[rev-vdW-DF2] transition-state structure for H diffusing into the Mo(111) slab, 9.7 H/nm² (5/cell), weakest-bound adatom, surface ↔ subsurface (≤ 2.15 Å deep), most stable site of each, rest on the surface: maximum host displacement Δr_max due to all H atoms in the cell = 0.30 angstrom, substrate distortion energy E_dist per cell from all hydrogen atoms combined = 0.73 eV
[rev-vdW-DF2] subsurface interstitial F in stepped Ir(211), weakest-bound F at 9.6 atoms/nm² (7/cell), most stable subsurface site at depth ≤ 2.15 Å, others still adsorbed (remark: metastable, as a structure with a displaced host atom lies over 1 eV lower): maximum host displacement Δr_max due to all F atoms in the cell = 0.55 angstrom, substrate distortion energy E_dist per cell from all fluorine atoms combined = 3.41 eV
[rev-vdW-DF2] subsurface interstitial H under the Mo/Si-terminated tetragonal MoSi2(110) surface, the most weakly bound atom of an adsorbed layer of 9.3 H atoms/nm² (5 per cell), with the others left on the surface, most stable site 2.15 to 4.3 Å deep: maximum host displacement Δr_max due to all H atoms in the cell = 0.22 angstrom, substrate distortion energy E_dist per cell from all hydrogen atoms combined = 0.41 eV
[rev-vdW-DF2] subsurface O interstitial in Si/Ti-terminated C54-TiSi2(131), a < b < c convention, 1.4 O nm⁻², most stable subsurface site at depth ≤ 2.15 Å (remark: run without spin, though it may be magnetic): maximum relaxation distance of any host atom = 1.19 angstrom, host deformation energy = 1.24 eV
[rev-vdW-DF2] subsurface interstitial F under the Si-terminated Mo3Si(110) surface, the most weakly bound atom of an adsorbed layer of 4.4 F atoms/nm² (3 per cell), with the others left on the surface, most stable site up to 2.15 Å deep: maximum host displacement Δr_max due to all F atoms in the cell = 0.54 angstrom, substrate distortion energy E_dist per cell from all fluorine atoms combined = 2.32 eV
[rev-vdW-DF2] the transition state for diffusion of S into the N-terminated ε-TaN(10-11) surface, 1.2 S atoms/nm², between its most stable site on the surface and that 2.15 to 4.3 Å deep (remark: the saddle leads to a state with a displaced host atom): maximum relaxation distance of any host atom = 1.56 angstrom, host deformation energy = 6.95 eV
[rev-vdW-DF2] Si-terminated ZrSi2(021) with B at the transition state for inward diffusion, axes c < a < b, 1.6 B atoms/nm², between its most stable site up to 2.58 Å deep and that 2.58 to 5.16 Å deep (remark: the saddle leads to a state with a displaced host atom): maximum relaxation distance of any host atom = 1.11 angstrom, host deformation energy = 1.81 eV
[rev-vdW-DF2] subsurface interstitial O in stepped Rh(211), 1.4 O atoms/nm², lowest-energy site within 2.15 Å below the surface: maximum relaxation distance of any host atom = 1.00 angstrom, host deformation energy = 1.56 eV
[rev-vdW-DF2] N in a subsurface interstitial site below the Si-terminated (011) face of RhSi in the MnP structure, lattice parameters b < a < c, adsorbed N at 10.1 atoms/nm² (8 per cell), the weakest-bound one placed in its lowest-energy site 2.15 to 4.3 Å deep, others left on the surface (remark: a whole plane shifted sideways, so it may depend on the slab's size; metastable, as a structure with a displaced host atom lies lower): maximum host displacement Δr_max due to all N atoms in the cell = 1.45 angstrom, substrate distortion energy E_dist per cell from all nitrogen atoms combined = 9.37 eV
[rev-vdW-DF2] the transition state for diffusion of O into the Ru(0001) surface, the most weakly bound atom of an adsorbed layer of 15.7 O atoms/nm² (9 per cell), with the others left on the surface, between its most stable site on the surface and that up to 2.15 Å deep: maximum host displacement Δr_max due to all O atoms in the cell = 0.48 angstrom, substrate distortion energy E_dist per cell from all oxygen atoms combined = 3.88 eV
[rev-vdW-DF2] transition-state structure for N diffusing into the Cu(110) slab, N coverage 1.8 atoms/nm², between the most stable surface site and the most stable subsurface site up to 2.15 Å deep: maximum relaxation distance of any host atom = 1.18 angstrom, host deformation energy = 0.76 eV
[rev-vdW-DF2] Al/Co-terminated CoAl(110) with S in a subsurface interstitial position, 1.5 S atoms/nm², lowest-energy site 2.15–4.3 Å below the surface (remark: magnetic, but relaxed without spin; metastable, as a structure with a displaced host atom lies lower): maximum relaxation distance of any host atom = 1.17 angstrom, host deformation energy = 3.69 eV
[rev-vdW-DF2] boron interstitial in the subsurface region of W(110), 1.8 B atoms/nm², lowest-energy site 2.15–4.3 Å below the surface: maximum relaxation distance of any host atom = 0.53 angstrom, host deformation energy = 2.12 eV
[rev-vdW-DF2] atomic F on the Sc-terminated ScSi(010) surface, axes c < a < b, the most weakly bound atom of an adsorbed layer of 10.3 F atoms/nm² (6 per cell), with the others left on the surface, most stable site: maximum host displacement Δr_max due to all F atoms in the cell = 0.95 angstrom, substrate distortion energy E_dist per cell from all fluorine atoms combined = 5.01 eV